{"compound": "Heusler MnCo2Ge", "system": "Li replacing Ge (LiGe), 1/8 substitution", "method": "r2SCAN+rVV10", "density of states within about 0.4 eV of the Fermi level [states/eV per atom]": 0.463, "spin polarisation near the Fermi level [%]": 46.60, "net spin moment of the cell [μB]": 37.51, "largest spin moment on one atom [μB]": 3.123}
{"compound": "Hf2InC MAX phase", "method": "GGA-PBEsol", "density of states within about 0.4 eV of the Fermi level [states/eV per atom]": 0.262}
{"compound": "Ti4NbC4", "space_group": "I4/m, no. 87", "system": "N replacing C (NC), 1/16 substitution", "method": "HSE", "density of states within about 0.4 eV of the Fermi level [states/eV per atom]": 0.288}
{"compound": "ordered ScVGe0.5Si0.5", "space_group": "P4mm, no. 99", "system": "Ga replacing Ge (Ga_{Ge}), 1/4 substitution", "method": "GGA-PBEsol", "density of states within about 0.4 eV of the Fermi level [states/eV per atom]": 0.851, "spin polarisation near the Fermi level [%]": 1.19, "net spin moment of the cell [μB]": 2.345, "largest spin moment on one atom [μB]": 0.137}
{"compound": "MnAl", "space_group": "P4/mmm", "system": "Ga substituting for Al, 10% Ga", "method": "GGA-PBEsol", "density of states within about 0.4 eV of the Fermi level [states/eV per atom]": 0.587, "spin polarisation near the Fermi level [%]": -39.22, "net spin moment of the cell [μB]": 22.6, "largest spin moment on one atom [μB]": 2.307}
{"compound": "Ru2Si", "space_group": "Pnma, no. 62", "system": "Li replacing Si (LiSi), 1/8 substitution", "method": "TASK", "density of states within about 0.4 eV of the Fermi level [states/eV per atom]": 0.799}
{"compound": "CaPtGeSi2", "space_group": "I4mm, no. 107", "system": "Zn replacing Ge (ZnGe), 1/9 substitution", "method": "GGA-PBEsol", "density of states within about 0.4 eV of the Fermi level [states/eV per atom]": 0.287}
{"compound": "Ti5VN3", "space_group": "Cmmm", "system": "Ta substituting for V, 1 in 4", "method": "r²SCAN", "remark": "doubtful: a missing or small moment may come from starting with too little spin, or none", "density of states within about 0.4 eV of the Fermi level [states/eV per atom]": 0.501}
{"compound": "ZrSnS3Se", "space_group": "P1, no. 1", "system": "In replacing Sn (InSn) (5-fold site), 1/4 substitution", "method": "rVV10", "density of states within about 0.4 eV of the Fermi level [states/eV per atom]": 0.354}
{"compound": "MgAuIn", "space_group": "F-43m, no. 216", "system": "Cd replacing In (CdIn), 1/16 substitution", "method": "r2SCAN+D3(BJ)", "remark": "doubtful", "density of states within about 0.4 eV of the Fermi level [states/eV per atom]": 0.409}
{"compound": "Ti2PtSi2", "space_group": "P4/mbm, no. 127", "system": "neutral Ti on the Pt site (TiPt), simulation box of 30 atoms", "method": "OFR2", "density of states within about 0.4 eV of the Fermi level [states/eV per atom]": 0.626}
{"compound": "ZrNi2Si2", "space_group": "I4/mmm, no. 139", "system": "Co replacing Si (CoSi), 1/10 substitution", "method": "AM05", "density of states within about 0.4 eV of the Fermi level [states/eV per atom]": 0.676}
{"compound": "Y2BiO2", "space_group": "I4/mmm, no. 139", "method": "SG4", "density of states within about 0.4 eV of the Fermi level [states/eV per atom]": 0.122}
{"compound": "Y5Ni2Sn", "space_group": "Fmmm, no. 69", "system": "neutral vacancy on the Y sublattice (VY) (14-fold site), simulation box of 32 atoms", "method": "HSE", "density of states within about 0.4 eV of the Fermi level [states/eV per atom]": 0.782}
{"compound": "TaNb2VN4", "space_group": "P-6m2, no. 187", "system": "neutral vacancy on the vanadium sublattice (v_{V}), simulation box of 32 atoms", "method": "GGA-PBEsol", "density of states within about 0.4 eV of the Fermi level [states/eV per atom]": 0.319, "spin polarisation near the Fermi level [%]": 16.54, "net spin moment of the cell [μB]": 1.343, "largest spin moment on one atom [μB]": 0.351}
{"compound": "L12 NbRu3", "method": "WC", "density of states within about 0.4 eV of the Fermi level [states/eV per atom]": 1.116}